## K3NdV2O8 (P21/m), (100) surface, ending in half a plane of K over O
r2SCAN meta-GGA results
remark: 4f levels left out
isotropic surface stress f (tensile positive): 0.2 N/m

## Ti$_{3}$O$_{2}$ (R$\bar{3}$c, #167), (0001) face, outermost layer O, subsurface 3 Ti
r2SCAN meta-GGA results
isotropic surface stress f (tensile positive): -0.3 N/m

## PtRhCa$_{6}$ (Amm2, #38)
r2SCAN+rVV10 results
stacking period per layer in the parent crystal: 6.27 angstrom
d$_{min}$ (interlayer, atom to atom): 3.93 angstrom

## SrSnTeO6 (P312), Al on Sn's site
HSE06 hybrid DFT results
remark: further charges may be stable
E(0/1−) - E$_{VBM}$: 1.25 eV
E$_{CBM}$ - E(0/1−): 3.34 eV

## ordered RuTe$_{1.5}$Se$_{0.5}$ (Pm, #6)
r2SCAN+rVV10 results
atomic volume: 23.1 Å^3/atom

## Hf$_{2}$N$_{2}$S (P$\bar{3}$m1, #164), V$_{Hf}$
r2SCAN with HSE06 band edges results
E(3−/4−) - E$_{VBM}$: 0.82 eV
E$_{CBM}$ - E(3−/4−): 0.94 eV

## sinoite (Si$_{2}$N$_{2}$O), V$_{N}$–V$_{Si}$
HSE06 hybrid DFT results
remark: v_N–v_Si(-1) can rearrange into a lower defect; v_N–v_Si can rearrange into a lower defect
E(0/1−) - E$_{VBM}$: 1.96 eV
E$_{CBM}$ - E(0/1−): 4.64 eV

## PdNa$_{2}$P$_{2}$O$_{7}$ (C2/c, #15), C$_{O}$, site 8f at 0.11 0.22 0.01
r2SCAN with HSE06 band edges results
number of unpaired electrons (q = +1): 1
number of unpaired electrons (q = 0): 0.00
number of unpaired electrons (q = -1): 1